Calculated properties

At the DFT (PBEsol) level, a neutral Pb vacancy (site 2 of 4) in Pb8SSe7 (Pmmm) (32-atom cell, from the pure elements) (remark: doubtful) shows an energy of formation of 2.00 eV.
At the DFT (PBEsol) level, a neutral Y-on-Pd antisite in Y2PdAuAl4 (Amm2) (32-atom cell, from the pure elements) shows an energy of formation of 4.20 eV.
According to r2SCAN+rVV10+SOC, a neutral vacant Cu site in CaLaCuSSe₂ (Cmcm, orthorhombic) (vs. pure elements, 36 atoms/cell) (remark: doubtful: it includes the strain energy of another functional's geometry) has an energy of formation of 1.05 eV.
At the rMS-RPBEl level, neutral Si on the Ge site (next to 4 Ge) in ordered Ge₀.₆Si₀.₄ (I4₁/amd, tetragonal) (30-atom supercell, Ge-rich conditions) (remark: doubtful: it includes the strain energy of another functional's geometry) shows an energy of formation of -0.02 eV.
According to hybrid DFT (HSE06), a neutral vacant Co site (site 1 of 3) in Ru₂RhCo₃Al₆ (Pm, monoclinic) (vs. pure elements, 36 atoms/cell) (remark: doubtful: it includes the strain energy of another functional's geometry) has an energy of formation of 1.42 eV.
According to PET-OMat-S (machine-learned potential), neutral Al on the P site (next to 1 Al and 3 In) in In₂Al₅P₃Sb₄ (Cm, monoclinic) (vs. pure elements, 42 atoms/cell) has an energy of formation of 2.41 eV.
At the DFT (PBEsol) level, a neutral S vacancy (site 2 of 3) in CdHg7S3Te5 (P1) (32-atom cell, from the pure elements) shows an energy of formation of 1.27 eV.
According to PET-OMat-S (machine-learned potential), a neutral vacant Sb site (site 2 of 3) in Al₆AsSb₅ (Pmm2, orthorhombic) (vs. pure elements, 48 atoms/cell) has an energy of formation of 3.08 eV.
According to hybrid DFT (HSE06), neutral Mg on the Se site (5-fold site) in Ba₃MgLa₃Se₈ (R3̄m, rhombohedral) (vs. pure elements, 30 atoms/cell) (remark: doubtful: it includes the strain energy of another functional's geometry) has an energy of formation of 5.65 eV.
According to hybrid DFT (HSE06), a neutral S vacancy in RbLaS2 (R-3m) (28-atom cell, from the pure elements) (remark: doubtful: it includes the strain energy of another functional's geometry) has an energy of formation of 5.25 eV.
At the rev-vdW-DF2 level, a neutral Si vacancy (site 5 of 5) in Ge4Si7C (R3) (24-atom cell, from the pure elements) (remark: doubtful: it includes the strain energy of another functional's geometry) shows an energy of formation of 0.86 eV.
At the MACE-MPA-0 (machine-learned potential) level, a neutral vacant Ga site (12-fold site) in BaNi₄Ga₆ (P6̄m2, hexagonal) (vs. pure elements, 33 atoms/cell) shows an energy of formation of 1.34 eV.